DFT results

* Fm-3m CaS(100) on P41212 MgAs4(101): r2SCAN+rVV10 work of separation 0.492 J/m², shortest distance across 2.35 Å, interface dipole -1.27 eV
* TiIr$_3$(100) [Pm$\bar{3}$m] deposited on LaP(100) [Fm$\bar{3}$m]: r2SCAN+rVV10 shortest distance across 2.43 Å, interface dipole 1.63 eV
* InP(100) [F$\bar{4}$3m]/GeTe(11$\bar{2}$0) [R3m] junction: r2SCAN+rVV10 with HSE06 band edges valence offset (film less substrate) -0.797 eV, conduction offset (film less substrate) -0.121 eV
* AuCu3-type MgPd$_3$, (100) surface plane: r2SCAN surface energy 1.57 J/m2
* Y$_3$Ge$_5$–InAlP$_2$(001) interface: r2SCAN with HSE06 band edges (remark: this method failed a lab check: a barrier's change between two contacts on one III–V crystal; this method failed a lab check: a barrier's change between two nitrides or other such compounds on Si or Ge) electron barrier 1.16 eV, hole barrier 1.07 eV
* tetragonal Ni$_3$P (trinickel phosphide) [I$\bar{4}$], (001) surface plane, no spin: r2SCAN surface energy 1.92 J/m2
* P63/mmc TaS2(0001) on Pm-3m FeNi3(111): r2SCAN+rVV10 work of separation 2.09 J/m², shortest distance across 2.19 Å, contact potential 0.928 eV
* BaMg$_2$Sb$_2$(0001) [P$\bar{3}$m1] deposited on YN(100) [Fm$\bar{3}$m]: r2SCAN+rVV10 work of separation 0.839 J/m², shortest distance across 2.16 Å, interface dipole 0.965 eV
* Dy–BP(001) interface: r2SCAN interface energy -1.16 J/m²
* monoclinic Zr$_9$O$_{10}$ [C2], compare: mixture: RPBE against the same mixture relaxed again energy in RPBE above the mixture of its competing phases 44 meV per atom
* P42/mnm SnO2(110) on Fddd InOF(011): r2SCAN+rVV10 work of separation 1.53 J/m², shortest distance across 1.97 Å, interface dipole 0.598 eV
* R-3m PtCoO2(0001) on Pm-3m PrHg(111): r2SCAN+rVV10 work of separation 4.53 J/m², shortest distance across 2.76 Å, contact potential 3.01 eV